hydroxylated monoclinic HfO2(-111), with 2.3 terminal OH, 2.3 bridging OH and 2.3 H2O per nm², C atom (in C4H10AlO; bonded to H, O and 2 C) of the adsorbed product of the step O-H* + AlMe2(OiPr) → O-AlMe(OiPr)* + CH4, coverage 0.76 per nm²
functional: HSE06 ΔSCF on r2SCAN+rVV10 geometries
remark: its lab check passed, but had no case like this; the product may have lower forms
C 1s core ionization energy (relative to the vacuum level of the surface with no adsorbate, calibrated using one experimental peak): 291.50 eV